film of hexagonal Sc5Si3(0001) on MAX-phase Ti2AlN(0001) / r2SCAN+rVV10 / ideal work of separation 3.83 J/m^2 / d_min (film–substrate) 2.59 angstrom / Φ(Sc5Si3) − Φ(Ti2AlN) -0.655 eV
film of cubic calcium sulfide (100) on orthorhombic silicon diselenide (110) / r2SCAN+rVV10 / ideal work of separation 0.195 J/m^2 / d_min (film–substrate) 3.45 angstrom / interfacial dipole -0.0383 eV
film of tetragonal barium orthoplumbate (001) on cubic barium stannate (100) / r2SCAN+rVV10 / ideal work of separation 2.92 J/m^2 / d_min (film–substrate) 2.05 angstrom / interfacial dipole -2.06 eV
film of cubic calcium sulfide (100) on orthorhombic gold(III) oxide (010), coincidence cell 2 / r2SCAN+rVV10 / ideal work of separation 1.77 J/m^2 / d_min (film–substrate) 2.22 angstrom / interfacial dipole -1.68 eV
film of rhombohedral LaCuO3(10-14) on cubic strontium titanate (110) / r2SCAN+rVV10 (remark: this method failed a lab check: work of separation) / ideal work of separation 2.84 J/m^2
P42/mnm MgSb2O6(100) on P42/m PdS(001) / r2SCAN+rVV10 / ideal work of separation 0.636 J/m^2 / d_min (film–substrate) 2.12 angstrom / interfacial dipole 0.800 eV
Fm-3m NaBr(100) on C2/m Ga2O3(100) / r2SCAN+rVV10 / ideal work of separation 0.291 J/m^2 / d_min (film–substrate) 2.96 angstrom / interfacial dipole -0.367 eV
P42/nmc HfO2(100) on P42/mnm GeO2(110) / r2SCAN+rVV10 / ideal work of separation 1.62 J/m^2 / d_min (film–substrate) 1.79 angstrom / interfacial dipole -2.82 eV